Simulation summary

r2SCAN meta-GGA predicts that orthorhombic AuRh5Zr6 (Immm) has a Zr–Rh nearest-neighbor distance of 2.72 angstrom and a Zr–Au nearest-neighbor distance of 2.88 angstrom.